First-principles data

DFT-PBEsol gives S at the asymmetric 60° grain boundary (-9 3 4)/(-5 -1 20) in C11b MoSi2 (lowest-energy configuration found, 3.32 solute atoms/nm²) (remark: not checked against measurements; the solute changed the boundary's structure; a lower structure may exist) an average segregation energy per solute atom relative to the most stable site in bulk MoSi2 (negative if bound) of -6.35 eV.